First-principles data

compound, method, remark, electron injection barrier [eV], hole injection barrier [eV]
amorphous Hf0.7B0.3O1.85 on monolayer MoS2, r²SCAN with hybrid band edges, a learned potential made the glass; this method failed its lab check, 2.389, 2.337